When LaIr3Pt2 (space group P6/mmm, hexagonal) is calculated with vdW-DF-C09, the density of states within about 0.4 eV of the Fermi level is 0.855 states/eV per atom.
We ran WC on Au5Cu3Sn8 (space group P-3m1, trigonal) and found that its density of states within about 0.4 eV of the Fermi level is 0.355 states/eV per atom.